Q: What does G₀W₀@r²SCAN (with r²SCAN's spin-orbit coupling added) give for orthorhombic GeO (space group P212121)?
A: The calculated least direct gap by G0W0 with spin-orbit coupling is 1.85 eV and the calculated excess of the least direct gap over the band gap by G0W0 with spin-orbit coupling is 0.02 eV.

Task: estimate the G₀W₀@r²SCAN (with r²SCAN's spin-orbit coupling added) result for cubic As4Si3 (space group P-43m).
Answer: calculated least direct gap by G0W0 with spin-orbit coupling 1.14 eV and calculated excess of the least direct gap over the band gap by G0W0 with spin-orbit coupling 0.02 eV

Task: estimate the G₀W₀@r²SCAN (with r²SCAN's spin-orbit coupling added) result for orthorhombic CaO3Pb.
Answer: calculated least direct gap by G0W0 with spin-orbit coupling 1.92 eV and calculated excess of the least direct gap over the band gap by G0W0 with spin-orbit coupling 0.00 eV

Task: estimate the G₀W₀@r²SCAN (with r²SCAN's spin-orbit coupling added) result for monoclinic Ag2O4SiZn (space group Pc).
Answer: calculated least direct gap by G0W0 with spin-orbit coupling 2.70 eV and calculated excess of the least direct gap over the band gap by G0W0 with spin-orbit coupling 0.13 eV

Q: What does G₀W₀@r²SCAN (with r²SCAN's spin-orbit coupling added) give for AgMg2GaSe4 (space group I-42m)?
A: The calculated least direct gap by G0W0 with spin-orbit coupling is 2.89 eV and the calculated excess of the least direct gap over the band gap by G0W0 with spin-orbit coupling is 0.00 eV.

Task: estimate the G₀W₀@r²SCAN (with r²SCAN's spin-orbit coupling added) result for tetragonal As4CdGa4S (space group I-4).
Answer: calculated least direct gap by G0W0 with spin-orbit coupling 1.31 eV and calculated excess of the least direct gap over the band gap by G0W0 with spin-orbit coupling 0.00 eV

Task: estimate the G₀W₀@r²SCAN (with r²SCAN's spin-orbit coupling added) result for orthorhombic MgNb2O6 (space group Pnma).
Answer: calculated least direct gap by G0W0 with spin-orbit coupling 4.85 eV and calculated excess of the least direct gap over the band gap by G0W0 with spin-orbit coupling 0.02 eV

Task: estimate the G₀W₀@r²SCAN (with r²SCAN's spin-orbit coupling added) result for ZnBeTe2 (space group P-4m2).
Answer: calculated least direct gap by G0W0 with spin-orbit coupling 3.01 eV and calculated excess of the least direct gap over the band gap by G0W0 with spin-orbit coupling 0.26 eV

Task: estimate the G₀W₀@r²SCAN (with r²SCAN's spin-orbit coupling added) result for monoclinic AsO4PbRb (space group P21/m).
Answer: calculated least direct gap by G0W0 with spin-orbit coupling 5.19 eV and calculated excess of the least direct gap over the band gap by G0W0 with spin-orbit coupling 0.03 eV

Q: What does G₀W₀@r²SCAN (with r²SCAN's spin-orbit coupling added) give for MgZrO3 (space group R-3)?
A: The calculated least direct gap by G0W0 with spin-orbit coupling is 7.02 eV and the calculated excess of the least direct gap over the band gap by G0W0 with spin-orbit coupling is 0.01 eV.

Q: What does G₀W₀@r²SCAN (with r²SCAN's spin-orbit coupling added) give for Ca5Al2As6 (space group Pbam)?
A: The calculated least direct gap by G0W0 with spin-orbit coupling is 1.21 eV and the calculated excess of the least direct gap over the band gap by G0W0 with spin-orbit coupling is 0.00 eV.

Task: estimate the G₀W₀@r²SCAN (with r²SCAN's spin-orbit coupling added) result for monoclinic Al2O4Sr.
Answer: calculated least direct gap by G0W0 with spin-orbit coupling 7.41 eV and calculated excess of the least direct gap over the band gap by G0W0 with spin-orbit coupling 0.09 eV

Task: estimate the G₀W₀@r²SCAN (with r²SCAN's spin-orbit coupling added) result for orthorhombic AlGaO3 (space group Pna21).
Answer: calculated least direct gap by G0W0 with spin-orbit coupling 6.47 eV and calculated excess of the least direct gap over the band gap by G0W0 with spin-orbit coupling 0.00 eV

Q: What does G₀W₀@r²SCAN (with r²SCAN's spin-orbit coupling added) give for tetragonal AgAl3As2Se2 (space group P-4m2)?
A: The calculated least direct gap by G0W0 with spin-orbit coupling is 2.38 eV and the calculated excess of the least direct gap over the band gap by G0W0 with spin-orbit coupling is 0.00 eV.

Q: What does G₀W₀@r²SCAN (with r²SCAN's spin-orbit coupling added) give for tetragonal BeGe2N4Zn (space group I-4)?
A: The calculated least direct gap by G0W0 with spin-orbit coupling is 4.13 eV and the calculated excess of the least direct gap over the band gap by G0W0 with spin-orbit coupling is 0.00 eV.

Q: What does G₀W₀@r²SCAN (with r²SCAN's spin-orbit coupling added) give for monoclinic As3In5Se3 (space group Cm)?
A: The calculated least direct gap by G0W0 with spin-orbit coupling is 1.00 eV and the calculated excess of the least direct gap over the band gap by G0W0 with spin-orbit coupling is 0.00 eV.